r2SCAN gives C14 Ir2Mg a bulk modulus B of 217 GPa. r2SCAN predicts that Mn8Ir9Au5Al4 (space group P4/mmm) has a bulk modulus B of 180 GPa. r2SCAN+U+rVV10 gives Mo9O23F8 (space group P1) a bulk modulus B of 26 GPa. r2SCAN predicts that V16PtMg7O48 (space group P-1, No. 2) has a bulk modulus B of 53 GPa. r2SCAN+rVV10 predicts that In2ZnGeP4 (space group I-42m, No. 121) has a bulk modulus B of 77 GPa. r2SCAN gives RhPt3Sb4 (space group P2/m) a bulk modulus B of 141 GPa. r2SCAN predicts that LaP2O2N3 (space group P21/c) has a bulk modulus B of 143 GPa. r2SCAN+U predicts that Ti15PbRb16O40 (space group Cm, No. 8) has a bulk modulus B of 63 GPa. r2SCAN predicts that Zn3Ru (space group Pm-3m, No. 221) has a bulk modulus B of 160 GPa. r2SCAN gives Sc2SrAsS2 (space group P-3m1, No. 164) a bulk modulus B of 79 GPa. LDA gives pyrite-type CdS2 a bulk modulus B of 76 GPa. r2SCAN predicts that PdRaSi (space group P213, No. 198) has a bulk modulus B of 64 GPa. r2SCAN predicts that GaPt8 (space group I4/mmm, No. 139) has a bulk modulus B of 260 GPa. r2SCAN gives RhZr2B6 (space group Pbam, No. 55) a bulk modulus B of 253 GPa. r2SCAN+rVV10 gives Bi2InBa2F (space group P212121, No. 19) a bulk modulus B of 35 GPa. r2SCAN+rVV10 gives SnRh2Te (space group P21/m, No. 11) a bulk modulus B of 141 GPa.